DFT results

1. GaN(10-10), with one NH2 on each top Ga and one H on each top N, band of the antisymmetric N-H stretch of weakly hydrogen-bonded NH2 bonded to Ga (6 modes per cell), 1.0 nm² cell: rev-vdW-DF2 intensity-weighted band center in the harmonic approximation 3405 cm^-1
2. diamond cubic Si (space group Fd-3m), O on Si's site, charge +1, C2v symmetry, local vibrational mode: the highest of 2, an asymmetric Si-O-Si stretch: r²SCAN ν_harm 798 cm^-1, harmonic vibrational frequency (64-site supercell, single k-point) 778 cm^-1, ¹⁸O-labelled mode wavenumber in the harmonic approximation (label replacing the ¹⁶O of the defect) 763 cm^-1